Computed values

Q: What does PBEsol+DMFT give for TaW6Co in #123?
A: The theoretical band gap is 0.00 eV.

Q: What does PBEsol give for Nb4Ga3Al in #25 (remark: without LO-TO splitting)?
A: The highest Γ-point phonon frequency is 421 cm⁻¹.

Task: estimate the PET-OMat-S (machine-learned potential) result for SrCaIrPtSn4 in #38 (+1% biaxial strain in the (001) plane).
Answer: strain energy Es 1.801 meV per atom and average in-plane stress (tensile positive) 1.184 GPa

Q: What does r2SCAN+rVV10 give for Pt2NbS6 in #12 (remark: doubtful: it includes the strain energy of another functional's geometry)?
A: The heat of formation is -0.64 eV atom⁻¹.

Task: estimate the LDA result for Y2AuPt3 in P4mm.
Answer: theoretical band gap 0.00 eV

Q: What does optB88-vdW give for CaC2 in #139 (+1.5% biaxial strain in the (001) plane)?
A: The conduction-band effective mass is 0.46 m₀.

Task: estimate the PET-OMAD-S (machine-learned potential) result for TlCuSnTe3 in #11.
Answer: modulus of rigidity (Hill average) 14.86 GPa, E_VRH 38.37 GPa, Poisson's ratio (Voigt–Reuss–Hill average) 0.291, longitudinal wave speed cL in a polycrystal 2.606 km s⁻¹, polycrystalline transverse sound velocity 1.414 km s⁻¹ and Debye temperature ΘD from the average sound velocity 153.5 K

Q: What does r2SCAN+rVV10 give for Zr6CuAuAl4 in I4/mmm?
A: The DOS within ~0.4 eV of EF is 0.669 states/eV per atom.

Q: What does PBEsol give for LaIn2BiTe4 in #10?
A: The Poisson's ratio (Voigt–Reuss–Hill average) is 0.268, the longitudinal wave speed cL in a polycrystal is 2.880 km s⁻¹, the polycrystalline transverse sound velocity is 1.621 km s⁻¹ and the Debye temperature ΘD from the average sound velocity is 166.3 K.

Q: What does GAM give for LaPdInGa2 in #44 (+1.5% biaxial strain in the (100) plane)?
A: The theoretical band gap is 0.00 eV.

Task: estimate the MACE-MPA-0 (machine-learned potential) result for Rh6CoPt in Cmmm.
Answer: heat of formation 0.02 eV atom⁻¹

Task: estimate the rev-vdW-DF2 result for Bi4Se3Te3 in #160 (+1.6% uniaxial strain along [11-20]).
Answer: strain energy Es 1.293 meV per atom and σ (uniaxial, tension positive) 0.815 GPa